Calculations on aqueous [As(C2H4NO2)(OH)3]⁻ (seesaw, singlet, ligand bound by 1 amine N; ligand, in any protonation state: glycinate) with ωB97M-V/SMD//B3LYP-D4 with no outer waters yield an intrinsic atomic orbital charge on As of 1.31 e, an intrinsic atomic orbital charge on the glycinate ligand of -0.80 e, a mean intrinsic atomic orbital charge per hydroxide ligand of -0.50 e and an intrinsic atomic orbital charge on the most positive H of 0.395 e.